Computed values

amorphous 10:1:1 indium-gallium-zinc oxide, In atom (with a share of the trapped electrons; neighbours O at 2.08, 2.16, 2.30 and 2.34 Å; nearest metal Ga at 3.25 Å; 1.74 Å from the defect) at an O vacancy (charge 0; the missing O was bonded to 4 In; nearest metals In at 1.7 Å, In at 2.3 Å, In at 2.6 Å, In at 2.7 Å and Ga at 3.4 Å) by HSE06 ΔSCF on r2SCAN geometries (remark: not checked against measurements; a learned potential made the glass; it may ionize in a larger cell) => ΔBE(In 3d) relative to the In mean in the defect-free film -0.90 eV
amorphous In-Ga-Zn oxide (In:Ga:Zn = 2:1:2), In atom (with a share of the trapped electrons; neighbours O at 2.16, 2.26, 2.28, 2.34 and 2.65 Å; nearest metal Ga at 2.59 Å; 4.85 Å from the defect) at interstitial H (charge -1; as a hydroxyl; nearest metals Zn at 2.3 Å, Ga at 2.5 Å, Ga at 2.5 Å, Zn at 2.6 Å and Zn at 2.8 Å) by LAK ΔSCF on r2SCAN geometries (remark: not checked against measurements; a learned potential made the glass; metals trap two of the electrons, and in HSE06 such forms are almost never as stable as charge +1; without the cell's charged background, about 0.2 eV higher per unit of positive charge) => ΔBE(In 3d) relative to the In mean in the defect-free film -0.11 eV
amorphous InGaZnO₄ (a-InGaZnO₄), In atom (with a share of the trapped electrons; neighbours O at 2.21 and 2.41 Å; nearest metal Zn at 3.42 Å; 3.1 Å from the defect) at interstitial H (charge -1; as a hydroxyl; nearest metals Ga at 2.4 Å, In at 2.5 Å, In at 2.7 Å, In at 2.9 Å and In at 3.1 Å) by HSE06 ΔSCF on r2SCAN geometries (remark: not checked against measurements; a learned potential made the glass; metals trap two of the electrons, and in HSE06 such forms are almost never as stable as charge +1; includes a lasting rearrangement of the glass; without the cell's charged background, about 0.2 eV higher per unit of positive charge) => ΔBE(In 3d) relative to the In mean in the defect-free film -0.34 eV
amorphous In₂O₃ (a-In₂O₃), In atom (neighbours O at 2.11, 2.14, 2.14, 2.16 and 2.43 Å; H at 1.89 Å; nearest metal In at 3.23 Å; 1.89 Å from the defect) at interstitial H (charge -1; as H on metal; nearest metals In at 1.9 Å, In at 1.9 Å, In at 2.6 Å, In at 2.6 Å and In at 3.8 Å) by LAK ΔSCF on r2SCAN geometries (remark: not checked against measurements; a learned potential made the glass; usually not the lowest form at this charge; without the cell's charged background, about 0.2 eV higher per unit of positive charge) => ΔBE(In 3d) relative to the In mean in the defect-free film -0.30 eV
amorphous In-Ga-Zn oxide (In:Ga:Zn = 4:1:1), In atom (neighbours O at 2.07, 2.07, 2.13, 2.16 and 2.42 Å; nearest metal In at 3.31 Å; 2.84 Å from the defect) at interstitial H (charge +1; as a hydroxyl; nearest metals In at 2.7 Å, In at 2.7 Å, In at 2.8 Å, In at 3.0 Å and In at 3.1 Å) by HSE06 ΔSCF on r2SCAN geometries (remark: not checked against measurements; a learned potential made the glass; the structure isn't a minimum in HSE06; includes a lasting rearrangement of the glass; without the cell's charged background, about 0.2 eV higher per unit of positive charge) => ΔBE(In 3d) relative to the In mean in the defect-free film 0.31 eV
indium zinc oxide (amorphous, 1 In per 1 Zn), In atom (with a share of the trapped electrons; neighbours O at 2.08, 2.14 and 2.23 Å; nearest metal In at 2.83 Å; 1.76 Å from the defect) at an O vacancy (charge 0; the missing O was bonded to 3 In; nearest metals In at 1.8 Å, In at 1.9 Å, In at 2.7 Å, Zn at 3.0 Å and Zn at 3.3 Å) by LAK ΔSCF on r2SCAN geometries (remark: not checked against measurements; a learned potential made the glass) => ΔBE(In 3d) relative to the In mean in the defect-free film 0.06 eV
indium gallium oxide (amorphous, 3 In per 1 Ga), In atom (neighbours O at 2.05, 2.05, 2.08 and 2.08 Å; nearest metal In at 3.38 Å; 2.23 Å from the defect) at an O vacancy (charge +2; the missing O was bonded to 3 In and 1 Ga; nearest metals In at 2.2 Å, Ga at 2.3 Å, In at 2.3 Å, In at 2.8 Å and Ga at 3.1 Å) by HSE06 ΔSCF on r2SCAN geometries (remark: not checked against measurements; a learned potential made the glass; without the cell's charged background, about 0.2 eV higher per unit of positive charge) => ΔBE(In 3d) relative to the In mean in the defect-free film 0.50 eV
amorphous 5:1:6 indium-gallium-zinc oxide, In atom (with a share of the trapped electrons; neighbours O at 2.10, 2.11, 2.23 and 2.25 Å; nearest metal In at 2.88 Å; 2.35 Å from the defect) at an O vacancy holding one H (charge -1; as H on metal; the missing O was bonded to 3 In; nearest metals In at 1.9 Å, In at 2.2 Å, In at 2.4 Å, In at 2.5 Å and Ga at 3.6 Å) by HSE06 ΔSCF on r2SCAN geometries (remark: not checked against measurements; a learned potential made the glass; it may ionize in a larger cell; metals trap two of the electrons, and in HSE06 such forms are almost never as stable as charge +1; includes a lasting rearrangement of the glass; without the cell's charged background, about 0.2 eV higher per unit of positive charge) => ΔBE(In 3d) relative to the In mean in the defect-free film -0.15 eV